We ran DFT-r2SCAN on Mg3Ru5RhSn3 (I-4m2) (remark: the magnetic order is undecided) and found that its largest atomic moment is 0.19 μB, its magnetisation is 0.05 T, its size of the spin polarisation at Fermi level is 26 % and its lead of parallel spins over the best other order is 1 meV per magnetic atom.
We ran r²SCAN+U on Li₂FeSiO₄ (P2/c, monoclinic) and found that its largest atomic moment is 3.34 μB, its magnetisation is 0.00 T and its lead of parallel spins over the best other order is -423 meV per magnetic atom.
We ran DFT-r2SCAN on Ca₂ScAlO₅ (Ima2, orthorhombic) and found that its net magnetic moment is 0.00 μB/atom.
We ran r²SCAN+U on La₈Mn₃Fe₄O₂₄ (R-3, rhombohedral) and found that its largest atomic moment is 3.95 μB, its magnetisation is 0.71 T and its lead of parallel spins over the best other order is 25.1 meV per magnetic atom.
When Na₂(N₃)F (C2/m, monoclinic) is calculated with DFT-r2SCAN, the density is 2.28 g/cm³, the energy above competing phases is 13 meV/atom and the cohesive energy is 3.96 eV/atom.
When Ba₃Co₂O₆ (I4/mmm, tetragonal) is calculated with r²SCAN+U, the net magnetic moment is 0.00 μB/atom.
We ran DFT-r2SCAN on Li₂SO₄·H₂O (P2₁, monoclinic) and found that its formation energy is -1.75 eV/atom. When it is measured, the formation enthalpy is -411.57 kcal/mol for Li2SO4(H2O) (298 K).
We ran DD-r²SCANH with spin-orbit coupling on ZnBe₂MoN₄ (Pc, monoclinic) and found that its calculated band gap is 3.40 eV.
We ran r²SCAN+rVV10 on TlSnI₃ (Cmcm, orthorhombic) and found that its shear modulus is 8 GPa and its Young's modulus is 21 GPa.
We ran DFT-HSE06 on CaScZrN3 (P3m1) and found that its calculated least direct gap is 2.23 eV.
When Ca₂TiTcO₆ (P2₁/c, monoclinic) is calculated with DFT-HSE06, the net magnetic moment is 0.00 μB/atom.
We ran DFT-HSE06 on NaLaTa₂O₇ (I-4m2, tetragonal) and found that its formation energy is -3.03 eV/atom.
We ran DFT-PBE on K₄CaSb₂ (P-4m2, tetragonal) and found that its net magnetic moment is 0.00 μB/atom.
When SbOF (Pca21) is calculated with DFT-r2SCAN, the density is 5.27 g/cm³, the energy above competing phases is 31 meV/atom and the cohesive energy is 3.97 eV/atom.
We ran DFT-HSE06 on Ba₃Th₂O₇ (I4/mmm, tetragonal) and found that its calculated band gap is 4.48 eV.
We ran r²SCAN+U on Na13Ni7O20 (P1) and found that its volume is 10.1 Å³/atom.
We ran DFT-PBE on Pd₃Pb₂S₂ (Imma, orthorhombic) and found that its formation energy is -0.40 eV/atom.
We ran r²SCAN+rVV10 on SnPO₄ (C2, monoclinic) and found that its bulk modulus is 38 GPa.
When K₂LaS₄Br (I-42d, tetragonal) is calculated with DFT-r2SCAN, the density is 2.94 g/cm³ and the cohesive energy is 3.89 eV/atom.
We ran DFT-r2SCAN on LaMnON (Pmmn, orthorhombic) and found that its volume is 15.7 Å³/atom.
When N₃I (P2₁/m, monoclinic) is calculated with DFT-r2SCAN, the formation energy is 0.77 eV/atom.
When Li₁₀Zn₂O₇ (P-1, triclinic) (ion: Li, by: vacancy) is calculated with the learned potential PET-MAD (on structures that it relaxed and DFT didn't), the migration barrier for Li by vacancies, by a learned potential is 0.41 eV and the migration barrier for Li by vacancies in all three directions, by a learned potential is 0.48 eV.
When Co7Ge (Im-3m) (compare: mixture) is calculated with DFT (LDA), the volume in LDA is 10.44 Å³ per atom, the formation energy in LDA is 0.045 eV per atom and the largest moment on an atom in LDA is 1.60 μB.
When BaZn₂Ga₂ (I4/mmm, tetragonal) is calculated with DFT-r2SCAN, the density is 6.15 g/cm³, the cohesive energy is 2.49 eV/atom and the states at Fermi level is 0.429 per eV per atom.
We ran DFT-HSE06 on KAs₂Te (C2/m, monoclinic) and found that its calculated least direct gap is 1.56 eV and its calculated band gap with spin-orbit coupling is 1.45 eV.
When CaTi₃O₅ (Cmcm, orthorhombic) is calculated with DFT-r2SCAN, the volume is 10.6 Å³/atom.
When Gd3Bi (Pm-3m) is calculated with DFT-r2SCAN, the formation energy is -0.52 eV/atom.
We ran DFT-HSE06 on NaMnF4 (P21/c) and found that its formation energy is -2.85 eV/atom.
When LiLa₂VO₆ (R-3, rhombohedral) is calculated with DFT-r2SCAN, the calculated band gap is 2.09 eV.
We ran DFT-r2SCAN on ZrFe4P2 (P42/mnm) (no spin) and found that its formation energy is -0.43 eV/atom.
When LaRh₃ZnSi (P-6m2, hexagonal) is calculated with DFT-PBEsol, the formation energy is -0.81 eV/atom.
We ran DFT-HSE06 on LaAl(BO3)2 (R32) and found that its formation energy is -2.96 eV/atom.